Simulation summary

methyl-terminated amorphous SiO2 with residual OH (2.8 Si-CH3 and 1.4 OH per nm²), a model of SiOCH, reaction O-H* + MoOCl4 → O-MoCl4(OH)*, cell footprint 1.45 nm² | r2SCAN+rVV10 (remark: one patch of a glass that a learned potential made; the slab may have a lower form) | H-O distance of the bond formed in the reaction, in the product geometry 0.97 Å | Mo-O distance of the bond formed in the reaction, in the product geometry 1.85 Å